Computed values

Formula & Symmetry & System & experiment & Method & CBM depth below vacuum [eV] \\
\hline
emplectite CuBiS₂(010) slab & - & 7.8 Å film & - & PBEsol & 4.42 \\
NaBiS2 & Fdd2 & (100) surface, 9.9 Å film & - & PBEsol & 3.87 \\
wurtzite CdSe(112̄0) slab & P6₃mc & 10.8 Å film & CdSe (hexagonal, P63mc): electron affinity = 4.95 eV & PBE+D4 & 4.37 \\
Al2PAs & P3m1 & (11-20) surface, 11.9 Å film & - & PBE & 3.87 \\
Ga2NP & P3m1 & (11-20) surface, 5.3 Å film & - & PBE & 4.44 \\
zinc-blende AlP(110) slab & F4̄3m & 9.7 Å film & - & PBE+D3(BJ) & 4.72 \\
Hg2SeTe & P3m1 & (11-20) surface, 8.9 Å film & - & PBEsol & 4.41 \\
trigonal Pb₃SeTe₂(101̄0) slab & P3̄m1 & 7.9 Å film & - & PBE & 4.05 \\
trigonal ordered Mg₀.₅Zn₀.₅Te(112̄0) slab & P3m1 & 8.8 Å film & - & PBEsol & 3.38 \\
rhombohedral BiSbSe₂Te & R3̄m & atomically thin sheet, 1 layer & - & HSE06@PBE & 4.43 \\
PbSn4Te5 & I4/mmm & (110) surface, 6.4 Å film & - & PBE & 3.37 \\
chalcopyrite CuGaSe₂(110) slab & - & 7.9 Å film & CuGaSe2 (I-42d): electron affinity = 4 eV & PBE+D3(BJ) & 3.94 \\